DFT results

With r²SCAN + Landauer transport, we obtain for the H-doped Σ13 (431)[$\bar{1}$11] symmetric tilt GB in fcc Cu (interstitial, 1.02 solute atoms per nm²) (remark: this method missed its lab check on pure metals' clean boundaries; may not be converged) a specific resistance added to the clean boundary's of 0.025 fΩ m², a specific resistance of 0.167 fΩ m², a mean electron reflection probability of 16.2 % and a Landauer conductance per area of 0.9695 ×10¹⁵ S/m². With PBEsol + Landauer transport, we obtain for Ti at the Σ5 (310)[001] symmetric tilt grain boundary in bcc Mo (substituting for Mo, 1.27 solute atoms per nm²) (remark: the same calculation in r2SCAN missed its lab check on pure metals' clean boundaries; the solute hardly binds there; the solute's site lies off the boundary plane; may not be converged) a specific resistance added to the clean boundary's of 0.045 fΩ m², a specific resistance of 0.683 fΩ m², a mean electron reflection probability of 46.4 % and a Landauer conductance per area of 0.6790 ×10¹⁵ S/m². Calculations on Ti solutes at the symmetric Σ7 (21$\bar{3}$0)[0001] tilt boundary in hcp Ru (substituting for Ru, 3.28 solute atoms per nm²) with LAK + Landauer transport (remark: the same calculation in r2SCAN missed its lab check on pure metals' clean boundaries; may not be converged) yield a specific resistance added to the clean boundary's of 0.128 fΩ m², a specific resistance of 0.706 fΩ m², a mean electron reflection probability of 50.9 % and a Landauer conductance per area of 0.7202 ×10¹⁵ S/m².